DFT results

crystal	space group	case	method	remark	result
Ba4SbSe2Br	I4/mmm	neutral Br vacancy, 32-atom cell	r²SCAN	-	total spin magnetic moment of the cell 1.001 μB; largest local magnetic moment (spin contribution) 0.014 μB
CsRbBi2S4(100)	C2	thickness t = 11.8 Å	DFT-LDA	doubtful: it includes the strain energy of another functional's geometry	surface formation energy 0.28 J m⁻²
CaH2PbO2Br2	Cm	Te_{Br} (site 2 of 2), 1 out of 8	PET-OMat-S (machine-learned potential)	-	energy of substitution 2.54 eV
Cs2MgI4	I4/mmm	(100) surface, 5.8 Å film	HSE03	-	valence band maximum below the vacuum level 5.78 eV
Fr3HBrF	C2/m	-	HSE	-	formation energy per atom -1.47 eV per atom
ScNi4Cu	F-43m	-	OFR2	-	DOS near E_F (about ±0.4 eV) 0.955 states/eV per atom
Ti3TaC2	R-3m	B_{C} (next to 6 Ti), 1 out of 8	HSE	-	DOS near E_F (about ±0.4 eV) 0.513 states/eV per atom
AgCu2PS4	Pmn21	Se_{S} (site 1 of 3), 1 out of 16	mBEEF	doubtful: it includes the strain energy of another functional's geometry	energy of substitution 0.36 eV
Co4Pt5Cu	P4/mmm	(110) surface, 7.6 Å film	HSE	-	work function 4.85 eV
Ba3Sr4(101)	I4/mmm	thickness t = 14.2 Å	r²SCAN	-	work function 2.45 eV
Mo3Al2C	P4132	Na_{Mo}, 1 out of 12	r²SCAN+D3(BJ)-ATM	-	DOS near E_F (about ±0.4 eV) 0.499 states/eV per atom
FeSb2	Pnnm	(001) surface, 6.2 Å film	DFT-LDA	doubtful: the average over energy may be far from the value at the Fermi level itself, and can even change the other way	DOS near E_F (about ±0.2 eV) 0.972 states/eV per atom